| formula | symmetry | functional | remark | result |
|---|---|---|---|---|
| ZrSrSb | I4/mmm, no. 139 | LDA | - | V/N 27.6 Å^3/atom |
| InRh2Nb2Sb | I-42d, no. 122 | GGA-PBEsol | doubtful: the gap is so narrow that the bands may be inverted | mh* (harmonic average over directions) 0.245 mₑ |